Calculated properties

We ran HSE on tetragonal TiCaN2 (space group #122) (on the lattice of CaSnN2) and found that its calculated minimum vertical band gap is 3.744 eV.

When trigonal Sn3Ti2S4Se6 (space group #156) (on the lattice of Hf2Sn3S4Se6) is calculated with HSE06+D3(BJ), the calculated minimum vertical band gap is 0.483 eV.

We ran DFT-LDA on monoclinic Al5GaP5As (space group #8) (+2% biaxial strain in the (001) plane, other dimensions held) and found that its calculated minimum vertical band gap is 1.664 eV.

When orthorhombic Al3P2As (space group #44) (-0.8% biaxial strain in the (001) plane) is calculated with rMGGAC, the calculated minimum vertical band gap is 2.284 eV.

We ran GGA-PBEsol on Mg2SeTe (space group P3m1) (-0.5% biaxial strain in the (0001) plane) and found that its calculated minimum vertical band gap is 1.684 eV.

We ran evGW0@r²SCAN on monoclinic LaCa4B3O10 (space group #8) (at 7.5 GPa) and found that its calculated minimum vertical band gap is 7.284 eV.

We ran OFR2 on tetragonal AlPS4 (space group #82) (+1.5% biaxial strain in the (001) plane, other dimensions held) and found that its calculated minimum vertical band gap is 2.669 eV.

When monoclinic La2S3 (space group #12) is calculated with HSE, the calculated minimum vertical band gap is 2.996 eV. Experiment gives La2S3 (γ, Th3P4-defect structure, I-43d) an optical gap of 2.9 eV.